With HSE, we obtain for CdSbP [C2] (+1% uniaxial strain along [100]) (remark: without LO-TO splitting) a top optical phonon of 436 cm⁻¹.
Calculations on tetragonal ordered WGe0.5Si1.5 [P4/nmm, No. 129] with GGA-PBEsol (remark: without LO-TO splitting) yield a top optical phonon of 430 cm⁻¹.